1. interstitial-type H defect near the boundary of non-crystalline Al2O3 on non-crystalline SiO2, 1.5 Å from interface 2 in a-SiO2, bonded to 1 O for q = +1 and to 1 Al for q = -1, E_F at the VBM of a-Al2O3, relative to H2 molecules: HSE06 (remark: one site in one model; not checked against measurements) ΔE_f, charge state +1 -3.34 eV, ΔE_f, charge state -1 4.68 eV
2. SiC adsorption on Ru/Si-terminated CsCl-type RuSi(110): RPBE//rev-vdW-DF2 (remark: the same calculation in rev-vdW-DF2 missed its lab check) formation energy taking CH4(g), SiH4(g) and H2(g) as reference states 2.56 eV
3. HCO adsorbed on Rh(111) with an Cl precoverage of 6.0 nm⁻², surface cell area 1.01 nm²: r²SCAN+rVV10//rev-vdW-DF2 (remark: the same calculation in rev-vdW-DF2 missed its lab check on clean surfaces; the slab's lower magnetic state isn't used) formation energy taking CH4(g), H2O(g) and H2(g) as reference states 1.59 eV
4. AlH(EtCp) adsorbed on Al/Co-terminated CoAl(110): rev-vdW-DF2 (remark: this method missed its lab check; some starts fell apart, so it may be short-lived) formation energy relative to Al(s), CH4(g) and H2(g) 4.50 eV
5. RuCp adsorbed on Ru(10-15): optB88-vdW//rev-vdW-DF2 (remark: the same calculation in rev-vdW-DF2 missed its lab check) formation energy relative to Ru(s), CH4(g) and H2(g) 3.49 eV
6. Al(CH3CH(CH2)CH3)3I/Al3Ti(110) (Al-terminated): RPBE//rev-vdW-DF2 (remark: the same calculation in rev-vdW-DF2 missed its lab check) formation energy (reference phases: Al(s), CH4(g), HI(g), H2(g)) 8.78 eV
7. interstitial F in amorphous InGaZnO4 of low density (5.53 g/cm³), at a site where it rests at charge -1 as a fluoride ion, with F bonded to Zn at 2.13 Å, In at 2.16 Å, In at 2.38 Å, Fermi level at the conduction band minimum, against ½F2: HSE06 (relaxed in HSE06) (remark: a learned potential made the glass; not checked against measurements; one site in one model) ΔE_f (charge -1) -3.23 eV
8. interstitial H defect in the near-interface region of a SiO2/4H-SiC(1-100) stack, 0.9 Å into the amorphous SiO2 from interface 1, bonded to 1 O at charge +1, bonded to 1 O at charge -1, Fermi level at the VBM of 4H-SiC, against H2 molecules: HSE06 (remark: one site in one model; not checked against measurements) ΔE_f, charge state +1 -1.29 eV
9. NH2 adsorbed on Si-terminated ZrSi2(021) (axes c < a < b): rev-vdW-DF2 (remark: this method missed its lab check) ΔE_form (ref. NH3(g) and H2(g)) -1.48 eV
10. interstitial H near the interface of amorphous SiO2 on amorphous InGaZnO4 (model 2), 3.5 Å into the amorphous InGaZnO4 from interface 2, bonded to 1 O at charge +1, bonded to 1 Ga + 1 In at charge -1, Fermi level at the VBM of amorphous InGaZnO4, against H2 molecules: HISS (remark: one site in one model; its depth differs with its charge; not checked against measurements) ΔE_f, charge state +1 -4.15 eV
11. BCl adsorbed on the Ir (111) facet: optB88-vdW//rev-vdW-DF2 (remark: the same calculation in rev-vdW-DF2 missed its lab check) formation energy taking BH3(g), HCl(g) and H2(g) as reference states -2.94 eV
12. amorphous Ga-Zn-O (Ga:Zn = 1:2) containing one interstitial H2 molecule, averaged over sites bordering voids, Fermi level at the bottom of the conduction band, H2 gas as reference: HISS (remark: a learned potential made the glass; not checked against measurements) defect formation energy for undissociated H2 at charge 0 0.03 eV
13. SiF2CH3 adsorbed on the Si-terminated CoSi2(111) surface: rev-vdW-DF2 (remark: this method missed its lab check) E_form using CH4, SiH4, HF and H2 gases as references -3.20 eV
14. CH3CH2CH2C adsorbed on the W (110) facet: RPBE//rev-vdW-DF2 (remark: the same calculation in rev-vdW-DF2 missed its lab check) ΔE_form (ref. CH4(g) and H2(g)) 2.76 eV
15. Co(CH3NC(CH3)NCH2) adspecies on (0001)-oriented Co: optB88-vdW//rev-vdW-DF2 (remark: the same calculation in rev-vdW-DF2 missed its lab check) formation energy (reference phases: Co(s), CH4(g), NH3(g), H2(g)) 4.27 eV
16. nitrogen incorporated in place of oxygen in an amorphous oxide of In, Ga and Zn in the atomic ratio 2:1:3, for E_F at the conduction band minimum and ½N2 and ½O2 reservoirs, at the oxygen site formerly bound to zinc at 1.88 and 1.92 Å and indium at 2.04 Å: HSE06 (relaxed in HSE06) (remark: a learned potential made the glass; not checked against measurements, and a related check on crystals missed; one site in one model) ΔE_f (charge 0) 4.46 eV, ΔE_f (charge -1) 4.29 eV